With DFT-PBE, we obtain for KYS2 (R-3m) a formation energy from the elements of -1.92 eV atom⁻¹.
Calculations on LaPd2In (Fm-3m) with DFT-r2SCAN yield a calculated density of 9.08 g cm⁻³, an energy above the lowest-energy combination of other phases of 104 meV/atom, an E_coh per atom of 4.38 eV atom⁻¹ and a DOS(EF) of 0.56 per eV per atom.